DFT results

Rh2ZnSe4 (No. 227) / r2SCAN shifted to the HSE06 gap / direct absorption at 589 nm: 21 per μm / efficiency of an ideal solar cell 0.5 μm thick by direct absorption: 24.4 %